Task: estimate the r²SCAN result for La$_6$IrGa$_2$ (space group P$\bar{6}$2m).
Answer: magnetic moment per atom 0.0 Bohr magnetons per atom

Q: What does r²SCAN give for lanthanum cobalt oxide (space group P2$_1$/m)?
A: The magnetic moment per atom is 0.0 Bohr magnetons per atom.
Experiment gives LaCoO3 (phase not stated) a saturation moment per atom of 0.12 μB (10 K, tensile-strained epitaxial film on LSAT(110), magnetization curve).

Q: What does r²SCAN give for CaReB$_4$ (space group Pbam)?
A: The magnetic moment per atom is 0.0 Bohr magnetons per atom.

Task: estimate the r2SCAN+rVV10 result for Ta2Ni7Te (space group I4mm).
Answer: magnetic moment per atom 0.0 Bohr magnetons per atom

Task: estimate the r²SCAN result for Ti$_2$FeCd$_2$ (space group I4/mmm) (remark: the magnetic order is undecided).
Answer: magnetic moment per atom 0.0 Bohr magnetons per atom

Q: What does r2SCAN+rVV10 give for Mg$_3$Sc$_6$Hf$_2$Te$_{16}$ (space group R3m)?
A: The magnetic moment per atom is 0.0 Bohr magnetons per atom.

Task: estimate the r²SCAN result for OsAsP (space group Pmn2$_1$).
Answer: magnetic moment per atom 0.0 Bohr magnetons per atom

Task: estimate the r²SCAN result for SrCaYBiO$_6$ (space group P$\bar{1}$).
Answer: magnetic moment per atom 0.0 Bohr magnetons per atom

Task: estimate the GGA-PBEsol result for Na3C2As (space group R-3m).
Answer: magnetic moment per atom 0.0 Bohr magnetons per atom

Task: estimate the r²SCAN result for Ti2AlB6 (space group P6/mmm).
Answer: magnetic moment per atom 0.0 Bohr magnetons per atom

Task: estimate the GGA-PBEsol result for Hf$_3$Ti$_3$In$_2$B (space group P$\bar{6}$2m).
Answer: magnetic moment per atom 0.0 Bohr magnetons per atom

Q: What does HSEsol give for Ba$_4$SrH$_4$(CN$_2$)$_3$ (space group P4/mbm)?
A: The magnetic moment per atom is 0.0 Bohr magnetons per atom.

Q: What does r²SCAN give for ReCoNi12Zn2 (space group P4/mmm)?
A: The magnetic moment per atom is 0.3 Bohr magnetons per atom.

Task: estimate the r²SCAN result for CsOs$_{12}$Si$_{10}$Sb$_2$ (space group P4/mmm).
Answer: magnetic moment per atom 0.0 Bohr magnetons per atom

Q: What does r²SCAN give for PbCdTeO$_6$ (space group P$\bar{3}$1c)?
A: The magnetic moment per atom is 0.0 Bohr magnetons per atom.

Task: estimate the r²SCAN result for CsNi$_{30}$Be$_{16}$As$_2$ (space group P4/mmm) (remark: the magnetic order is undecided).
Answer: magnetic moment per atom 0.0 Bohr magnetons per atom

Q: What does r2SCAN+rVV10 give for GdIn$_7$TeSe$_{19}$ (space group P2$_1$) (remark: the magnetic order is undecided)?
A: The magnetic moment per atom is 0.2 Bohr magnetons per atom.

Q: What does BEEF-vdW give for Ti3Os5Ge2 (space group R-3m)?
A: The magnetic moment per atom is 0.0 Bohr magnetons per atom.

Task: estimate the r2SCAN+U result for Ba$_6$CaNi$_2$W$_3$O$_{18}$ (space group P$\bar{3}$m1).
Answer: magnetic moment per atom 0.0 Bohr magnetons per atom

Task: estimate the r2SCAN+rVV10 result for NaLiCr$_2$O$_7$ (space group Cmcm).
Answer: magnetic moment per atom 0.0 Bohr magnetons per atom

Task: estimate the r2SCAN+rVV10 result for Ba2Ir (space group P63/mmc).
Answer: magnetic moment per atom 0.0 Bohr magnetons per atom

Task: estimate the r²SCAN result for Ti3Ga2Sn (space group Immm).
Answer: magnetic moment per atom 0.0 Bohr magnetons per atom

Q: What does GGA-PBEsol give for VW$_3$C$_4$ (space group P6$_3$mc)?
A: The magnetic moment per atom is 0.0 Bohr magnetons per atom.

Task: estimate the r2SCAN+rVV10 result for MoGa$_6$Al$_7$Sb$_6$As$_7$P (space group R3) (remark: the magnetic order is undecided).
Answer: magnetic moment per atom 0.1 Bohr magnetons per atom